DFT results

CCHC(O)CHC_ads on rhodium (211) / optB88-vdW//rev-vdW-DF2 (remark: the same calculation in rev-vdW-DF2 missed its lab check) / formation energy E_f with respect to gaseous CH4, H2O and H2 5.36 eV
InGaZnO4 (space group P2/m), N on O's site next to Si on Ga's site, Ga and Zn ordered in rows, charge +1, spin 1/2, on the O site with 2 Ga and 2 Zn at a mean 2.03 Å, about C1 symmetry, nucleus: N with 1 Si at 1.76 Å, 1 Ga at 1.99 Å and 1 Zn at 2.04 Å, part of the defect and with the most spin / r2SCAN on HSE06 geometries (remark: in a test radical the isotropic part was over 25% off the all-electron value) / isotropic part of the nitrogen-14 hyperfine tensor 58.6 MHz / b(¹⁴N) in A∥ = a + 2b 38.3 MHz
formation of [Ga(C2H2O2S)(H2O)4]⁺ from [Ga(H2O)6]³⁺ and C2H2O2S²⁻ in aqueous solution with release of 2 H2O, ligand, in any protonation state: thioglycolate / PBE0-D3(BJ)/SMD//B3LYP-D4 with 12 explicit outer waters (remark: the same calculation in ωB97M-V/SMD missed its lab check; the method's mean absolute error on like measurements is 2.2 log units) / log₁₀ K_bind (25 °C) 15.8
gas-phase dissociative ionization e⁻ + Ti(SiMe3)Cl3 → TiCl3⁺ + SiMe3 + 2 e⁻ / PBE0-D3(BJ)//ωB97X-D3(BJ) (remark: not checked against measurements) / 0 K thermochemical threshold energy 10.81 eV
TiN(100) (clean surface), RuO4 adsorbed, 1.16 nm² cell / r2SCAN+rVV10 (remark: the adsorbed molecule has a nearly broken bond) / difference in cell dipole moment, after minus before adsorption (positive if its positive end points outward) -1.15 e Å / work function change upon adsorption 1.76 eV / adsorption-energy ZPE correction 0.02 eV / adsorption entropy from harmonic vibrational frequencies at 250 °C and 1 bar -180 J/(mol K)
amorphous In-Zn oxide (In:Zn = 1:1), O atom (bonded to 1 In and 2 Zn; 3.31 Å from the defect) at an O vacancy (charge +2; the missing O was bonded to 1 In and 3 Zn; nearest metals Zn at 2.0 Å, Zn at 2.2 Å, Zn at 2.5 Å, In at 2.6 Å and Zn at 3.4 Å) / HSE06 on r2SCAN geometries (remark: such values missed their lab check; a learned potential made the glass) / C_Q(¹⁷O) 5.24 MHz
bare Ru(0001), reaction [C2H3O2]* + RuCpEt(CO)2 → [C2H3O2]Ru(C5H5)Et(CO)* + CO (RuCpEt(CO)2 = dicarbonyl(cyclopentadienyl)(ethyl)ruthenium) at a full inhibitor layer of acetic acid (bound by AcOH → C2H3O2* + ½ H2; 7.6 per nm²), less one molecule per cell,, 1.57 nm² cell, gas at 10 Pa / transition-state theory on r2SCAN+rVV10 (remark: not checked against measurements; from a constrained structure, not a true saddle; the final products' energy is unknown; with estimated vibrations) / log10 of the site-normalised net rate (s⁻¹) at 150 °C, parallel reactions not considered -31.8 / log10 of the site-normalised net rate (s⁻¹) at 250 °C, parallel reactions not considered -26.3 / log10 of the site-normalised net rate (s⁻¹) at 350 °C, parallel reactions not considered -22.5
monoclinic AgMo6Te6 (space group C2/m), r2SCAN structure, axes b < c < a / PBEsol (remark: without dispersion, so weakly bound layers or chains may lie too far apart) / constant-mean-free-path ρλ (harmonic mean over the three principal axes) 71.5 ×10⁻¹⁶ Ω m²
initially clean W(110) surface with F at a coverage of 4.7 × 10¹⁴ cm⁻², recoil ejection of F from the surface, kick along the outward normal to the F atom, which has 2 F-W bonds to the surface and is outermost, 0.85 nm² cell at 0 K / RPBE on r2SCAN geometries (remark: the same calculation in r2SCAN missed its lab check on differences between elements' cohesive energies) / E_removal (neutral F to infinite separation, unrelaxed) 4.95 eV
V_O + H near the HfO2/Si(001) interface, 0.3 Å into the amorphous HfO2 from interface 1, the upper (001) face of Si against HfO2 / HSE06 (remark: one site in one model) / net spin moment, q = 0 1 Bohr magnetons / distance from the H atom to its nearest bonded neighbor, Si, in the 0 charge state 1.51 angstrom / atomic charge of H in the intrinsic atomic orbital basis, charge state 0 -0.17 e / largest Hirshfeld-projected spin on any one atom, an Si atom, charge state 0 0.47 Bohr magnetons
tetragonal (P42/nmc) HfO2 with Sc on 6.25% of the cation sites and Ta on 6.25% of the cation sites, stress-free, one quasi-random Hf28Sc2Ta2O64 cell / r2SCAN (remark: the same calculation in r2SCAN+rVV10 missed its lab check; the tetragonal cell has distorted in this method) / relative energy with respect to the ferroelectric Pca2_1 phase 74.6 meV per formula unit
gas-phase dissociative electron attachment e⁻ + TiCl2(NMe2)2 → TiCl(NMe2)2⁻ + Cl / ωB97M-V//ωB97X-D3(BJ) (remark: not checked against measurements; a ground state's spin is unsure) / 0 K thermochemical threshold energy 3.75 eV
gas-phase reaction [BMe2(OEt)]2 → 2 BMe2(OEt) / ωB97M-V//PBE0-D3(BJ) (remark: not checked against measurements) / Δ_dissH(298 K) 28.2 kJ/mol / ΔG (298 K, 1 bar) -41 kJ/mol / ΔG (500 K, 1 bar) -86 kJ/mol / ΔG (700 K, 1 bar) -129 kJ/mol
gas-phase reaction SnCl4(PH3) → SnCl4 + PH3 / ωB97M-V//PBE0-D3(BJ) (remark: not checked against measurements) / enthalpy of bond dissociation at 298 K 7.6 kJ/mol / ΔG (298 K, 1 bar) -31 kJ/mol / ΔG (500 K, 1 bar) -58 kJ/mol / ΔG (700 K, 1 bar) -85 kJ/mol
pristine C54-TiSi2(001), reaction EtOH → C2H5O* + H* (by C-H scission, with further changes of bonds; EtOH = ethanol), 1.57 nm² cell, gas at 10 Pa / transition-state theory on r2SCAN+rVV10 (remark: this method missed its lab check on sticking probabilities; assumes that the H is carried off; other bonds change too; the slab has a lower form; with estimated vibrations) / log10 of the site-normalised net rate (s⁻¹) at 150 °C, parallel reactions not considered -1.0 / log10 of the site-normalised net rate (s⁻¹) at 250 °C, parallel reactions not considered 0.8 / log10 of the site-normalised net rate (s⁻¹) at 350 °C, parallel reactions not considered 0.9 / log10 of the site-normalised net rate (s⁻¹) at 450 °C, parallel reactions not considered 0.9
4H-SiC (space group P63mc), Si on C's site next to interstitial C, 4H polytype, charge 0, C1 symmetry / RPBE at r2SCAN's lattice / C-C bond distance at the defect site 1.479 angstrom